Task: estimate the LAK on r2SCAN geometries result for a Ga atom (neighbours O at 1.84, 1.86 and 1.91 Å; nearest metal Zn at 2.70 Å; 1.58 Å from the defect) with the most spin in its sphere at an O vacancy (charge +1; the missing O was bonded to 2 Ga and 3 Zn; nearest metals Ga at 1.6 Å, Zn at 2.3 Å, Zn at 2.4 Å, Ga at 2.4 Å and Zn at 2.4 Å) in amorphous InGaZnO4 of low density (5.53 g/cm³) (remark: a learned potential made the glass; this form is never the stable one in HSE06).
Answer: net s spin on the atom (in its PAW sphere) 0.087 electrons, net p spin on the atom (in its PAW sphere) 0.083 electrons and net d spin on the atom (in its PAW sphere) 0.014 electrons